{"compound": "Ti2La3N3O4", "space_group": "I-4m2", "system": "-1.5% biaxial strain in the (001) plane", "method": "PBE0", "calculated smallest direct gap [eV]": 3.085}